shorted metal-ferroelectric-metal structure of Pca2_1 ZrO2(111) with Ru(0001) as top and bottom electrodes, 6 cation planes thick, hcp Ru strained to fit the film, abrupt single-domain model, polarization counted from cubic fluorite, polarized from bottom to top, with one O vacancy just under cation plane 3 from the bottom (by its place in the cubic fluorite), on a site that is fourfold in the bulk, one per 46 Å², neutral cell by r2SCAN+rVV10 (remark: not checked against measurements) → uncorrected vacancy formation energy referenced to O2 at 0 K 6.39 eV, number of electrons accepted from the defect by the atoms of the bottom electrode itself, from Bader charge analysis 0.05, defect-induced change in total Bader electron population of the top electrode's host atoms 0.04
a shorted capacitor of wurtzite Al0.67Sc0.33N (0001) between Ti-ended TiN(111) electrodes, 8 cation planes thick, ordered alloy with zigzag chains of the rarer cation, rock-salt TiN strained to fit the film, abrupt single-domain model, polarized from bottom to top, with one N vacancy in the layer of cation plane 2 from the bottom, one per 55 Å², neutral cell by r2SCAN+rVV10 (remark: not checked against measurements; the electrode is strained by up to 5.6%) → uncorrected vacancy formation energy referenced to N2 at 0 K 5.03 eV, number of electrons accepted from the defect by the atoms of the bottom electrode itself, from Bader charge analysis 0.24, defect-induced change in total Bader electron population of the top electrode's host atoms 0.00
ferroelectric orthorhombic (Pca2_1) Hf0.5Zr0.5O2(111) sandwiched between short-circuited Ir(111) electrodes, 6 cation planes thick, ordered alloy, fcc Ir strained to fit the film, abrupt single-domain model, polarization counted from cubic fluorite, polarized from bottom to top, with one O vacancy just under cation plane 6 from the bottom (by its place in the cubic fluorite), on a site that is threefold in the bulk, one per 45 Å², neutral cell by LDA on r2SCAN+rVV10 geometries (remark: not checked against measurements; the vacancy moved to another sort of site, and these values are for that one) → uncorrected vacancy formation energy referenced to O2 at 0 K 3.56 eV
a shorted capacitor of wurtzite AlN (0001) between CoAl(110) electrodes, 8 cation planes thick, CsCl-type CoAl strained to fit the film, abrupt single-domain model, polarized from bottom to top, with one N vacancy in the outermost layer at the top interface, one per 42 Å², neutral cell by r2SCAN+rVV10 (remark: not checked against measurements; an energy is sensitive to spin; includes a slide or shear of the stack) → uncorrected vacancy formation energy referenced to N2 at 0 K 3.58 eV